DFT results

With r2SCAN, we obtain for the CsCl-type MgPd(110) surface a surface energy of 1.2 J/m².
Calculations on the V$_3$WRe$_5$Al(107) surface (#139) with LDA yield a surface energy of 3.8 J/m².
With r2SCAN, we obtain for the SmRu$_2$Si$_2$(10$\bar{1}$) surface (#11) a surface energy of 1.8 J/m².
With r2SCAN, we obtain for the BaLaPd$_4$Ge$_2$Si$_2$(001) surface (#123) (a different cut) a surface energy of 0.8 J/m².
With PBEsol, we obtain for the La$_4$NiBi$_2$(116) surface (#122) (spin-paired calculation) a surface energy of 0.8 J/m².
Calculations on the SrW$_6$O$_{12}$(3$\bar{1}$$\bar{2}$4) surface (#148) with r2SCAN yield a surface energy of 1.1 J/m².
Calculations on the TlIn$_7$N$_8$(21$\bar{3}$0) surface (#156) with r2SCAN+rVV10 yield a surface energy of 1.6 J/m².
Calculations on the LaScO$_3$(10$\bar{1}$7) surface (#161) with r2SCAN yield a surface energy of 1.4 J/m².